{"formula": "hexagonal MgBC(11-20)", "sg": "P-6m2, no. 187", "case": "5.7 Å film", "xc": "PW91", "D(E) averaged from about 0.2 eV below to about 0.2 eV above EF [states/eV per atom]": 0.270}
{"formula": "orthorhombic TaW(010)", "sg": "Cmmm, no. 65", "case": "9.3 Å film", "xc": "RPBE", "D(E) averaged from about 0.2 eV below to about 0.2 eV above EF [states/eV per atom]": 0.817}
{"formula": "orthorhombic TiW2(100)", "sg": "Fmmm, no. 69", "case": "7.9 Å film", "xc": "PBE", "D(E) averaged from about 0.2 eV below to about 0.2 eV above EF [states/eV per atom]": 1.004}
{"formula": "PdNiGe2", "sg": "Pmc21", "xc": "PBEsol", "D(E) averaged from about 0.2 eV below to about 0.2 eV above EF [states/eV per atom]": 0.260}
{"formula": "AlCu", "sg": "R-3m", "case": "(10-10) surface, 4.8 Å film", "xc": "PBEsol", "D(E) averaged from about 0.2 eV below to about 0.2 eV above EF [states/eV per atom]": 0.377}
{"formula": "α-Tl(11-20)", "case": "6.9 Å film", "xc": "PBE", "remark": "doubtful", "D(E) averaged from about 0.2 eV below to about 0.2 eV above EF [states/eV per atom]": 0.439}
{"formula": "orthorhombic ZrNiSi2(010)", "sg": "Pmn21, no. 31", "case": "11.3 Å film", "xc": "LDA", "D(E) averaged from about 0.2 eV below to about 0.2 eV above EF [states/eV per atom]": 0.473}
{"formula": "TaNb3N4", "sg": "Imm2", "case": "(100) surface, 7.4 Å film", "xc": "PBEsol", "D(E) averaged from about 0.2 eV below to about 0.2 eV above EF [states/eV per atom]": 0.501}
{"formula": "CsCl-type TiCo(110)", "case": "10.5 Å film", "xc": "PBE", "D(E) averaged from about 0.2 eV below to about 0.2 eV above EF [states/eV per atom]": 0.848, "spin polarization P close to the Fermi level [%]": 28.91, "largest single-site spin moment (m_max) [μ_B]": 0.807}
{"formula": "D03 Fe3Ga(110)", "sg": "Fm-3m, no. 225", "case": "8.0 Å film", "xc": "r2SCAN", "D(E) averaged from about 0.2 eV below to about 0.2 eV above EF [states/eV per atom]": 0.715, "spin polarization P close to the Fermi level [%]": -49.25, "largest single-site spin moment (m_max) [μ_B]": 2.793}
{"formula": "TiIrO4", "case": "(100) film, about 10 Å thick ({110} on the underlying tetragonal axes), with S for the outermost O", "xc": "PBEsol", "D(E) averaged from about 0.2 eV below to about 0.2 eV above EF [states/eV per atom]": 0.593}
{"formula": "tetragonal WGeSi", "sg": "I4mm, no. 107", "xc": "PW91", "D(E) averaged from about 0.2 eV below to about 0.2 eV above EF [states/eV per atom]": 0.158, "⟨vF⟩ [10⁵ m/s]": 4.980}
{"formula": "B2 MnRh(110)", "case": "16.7 Å film", "xc": "LDA", "D(E) averaged from about 0.2 eV below to about 0.2 eV above EF [states/eV per atom]": 0.999, "spin polarization P close to the Fermi level [%]": 40.52, "largest single-site spin moment (m_max) [μ_B]": 3.462}
{"formula": "trigonal HfTe2", "sg": "P-3m1, no. 164", "case": "sheet, 5 layers", "xc": "r2SCAN", "D(E) averaged from about 0.2 eV below to about 0.2 eV above EF [states/eV per atom]": 0.222}
{"formula": "LaPt2GeSi", "case": "(010) film, about 11 Å thick ({100} on the underlying tetragonal axes), with Lu for the outermost La", "xc": "PBEsol", "D(E) averaged from about 0.2 eV below to about 0.2 eV above EF [states/eV per atom]": 0.504}
{"formula": "orthorhombic TiTaS2(100)", "sg": "Imm2, no. 44", "case": "9.8 Å film", "xc": "PBE", "D(E) averaged from about 0.2 eV below to about 0.2 eV above EF [states/eV per atom]": 0.935}